Cu3VSe2S2 (space group Cmm2, orthorhombic) by DFT-r2SCAN => calculated density 4.68 g cm⁻³, energy relative to competing phases -1 meV/atom, E_coh 4.06 eV atom⁻¹
CrHf7Zr8O32 (space group I-42m, tetragonal) by PBE0 => calculated density 8.03 g cm⁻³, energy relative to competing phases 57 meV/atom
La7Ni16 (space group I-42m) by DFT-r2SCAN => calculated density 8.36 g cm⁻³, energy relative to competing phases -17 meV/atom, E_coh 4.71 eV atom⁻¹, DOS at the Fermi level 0.56 per eV per atom
Ba8Sr23IrO32 (space group Pmmm) by PBE0 => calculated density 5.46 g cm⁻³, energy relative to competing phases 104 meV/atom
Pb4TeBr6 (space group Cm, monoclinic) by r2SCAN+rVV10 => calculated density 6.95 g cm⁻³, energy relative to competing phases 27 meV/atom, E_coh 3.09 eV atom⁻¹
MnZr3Se8 (space group R-3m, rhombohedral) by r2SCAN+rVV10 => calculated density 5.28 g cm⁻³, energy relative to competing phases 67 meV/atom, E_coh 4.87 eV atom⁻¹, DOS at the Fermi level 0.16 per eV per atom
Bi3SbTe6 (space group P21/m, monoclinic) by r2SCAN+rVV10 => calculated density 7.07 g cm⁻³, energy relative to competing phases 43 meV/atom, E_coh 2.74 eV atom⁻¹
Li4Ni3Ti3O7(TeO6)(TeO3) (space group Cm, monoclinic) by r2SCAN+U => calculated density 4.73 g cm⁻³, energy relative to competing phases 47 meV/atom